Calculated properties

Compound & Symmetry & Case & Method & Result \\
\hline
InGa2Al3P6 & C2 & (100) surface, 11.7 Å film & hybrid DFT (HSE06) & mean distance to the nearest neighbour 2.360 Å; distance between the film's outermost nuclei 10.45 Å; shortest distance between two atoms 2.328 Å \\
SnAg$_{2}$Ba$_{2}$ & - & (010)-oriented film, about 13 Å thick (on the ordered crystal's own axes), with Cu for the outermost Ag & DFT-PBEsol & mean distance to the nearest neighbour 2.951 Å; height between the outermost atoms 11.21 Å; distance from a replaced site to the nearest atom of the rest of the film 2.605 Å \\
(10$\bar{1}$1) Sc$_{4}$S surface & No. 166 & 8.8 Å film & DFT (r2SCAN) & mean distance to the nearest neighbour 2.765 Å \\
CuAg$_{3}$ & - & (110)-oriented film, about 8 Å thick ({100} on the underlying cubic axes), with Zn for the outermost Ag & DFT-PBEsol & mean distance to the nearest neighbour 2.571 Å; height between the outermost atoms 5.686 Å; distance from a replaced site to the nearest atom of the rest of the film 2.516 Å \\
(110) CrScO$_{4}$ surface & No. 141 & 4.8 Å film & DFT (r2SCAN) & mean distance to the nearest neighbour 1.750 Å; distance between the film's outermost nuclei 4.393 Å; shortest distance between two atoms 1.649 Å \\
(010) AlScY$_{2}$O$_{6}$ surface & No. 14 & 8.3 Å film & hybrid DFT (HSE06) & mean distance to the nearest neighbour 1.968 Å; distance between the film's outermost nuclei 7.315 Å; shortest distance between two atoms 1.808 Å \\
ZnPd$_{2}$Ba$_{6}$ & - & (11$\bar{2}$0)-oriented film, about 8 Å thick (on the ordered crystal's own axes), with Ca for the outermost Ba & DFT-PBEsol & mean distance to the nearest neighbour 2.924 Å; height between the outermost atoms 5.158 Å; distance from a replaced site to the nearest atom of the rest of the film 2.780 Å \\
(010) LuSeO$_{3}$F surface & No. 11 & 6.9 Å film & hybrid DFT (HSE06) & mean distance to the nearest neighbour 1.850 Å; distance between the film's outermost nuclei 5.780 Å; shortest distance between two atoms 1.682 Å \\